the reaction CH₃C(C)CH* + O* → CH₂C(C)CH* + OH* on the Ru(101̄5) surface was studied in harmonic transition-state theory on optB88-vdW//rev-vdW-DF2 (remark: the same calculation in rev-vdW-DF2 missed its lab check on barriers), where its log10 of the forward rate constant in site⁻¹ s⁻¹ at 200 °C and unit coverages equals -2.3, its log10 of the forward rate constant in site⁻¹ s⁻¹ at 300 °C and unit coverages equals 0.3, its log10 of the forward rate constant in site⁻¹ s⁻¹ at 400 °C and unit coverages equals 2.1 and its log10 of the backward rate constant in site⁻¹ s⁻¹ at 300 °C and unit coverages equals 6.4.

Within r2SCAN+rVV10 with PBEsol's Born charges and ε∞, Si-doped rutile TiO₂ (1 Si replacing Ti in 8 formula units) ((110) film at 0% biaxial strain, space group C2/m, the ideal rutile cell's axes a ≤ b, single domain at 0 K and fixed strain) (remark: this method missed its lab check; for one orientation of the dopants; undoped rutile TiO2 comes out much too soft) is found to have an effective dielectric constant perpendicular to the film plane over a ±1 MV/cm field range of 80.3, an out-of-plane induced polarization at 1 MV/cm of 7.03 μC/cm² and a stored energy density at an out-of-plane field of 1 MV/cm of 3.54 J/cm³.

Interstitial H in BN [F-43m] (neutral, 1 unpaired electron) was studied in r2SCAN meta-GGA, where its 2nd to 4th shortest H–N interatomic distance equals 2.07 Å and its radial force constant k_r between H and each of the 2nd to 4th closest neighbouring N atoms equals 3.0 eV/Å².

Within ωB97M-V//r2SCAN+rVV10, the reaction In* + 3 HCl(g) + pyridine(g) → In vacancy holding 3 H + InCl3(py)(g) (py = pyridine) at a top In atom (originally bonded to 5 O) on clean In₂O₃(111), bixbyite (D5_3) structure (1.78 nm² cell) (remark: not checked against measurements; the last uptake includes an O atom's return to its site) is found to have an overall reaction energy, normalized per atom removed of -2.79 eV.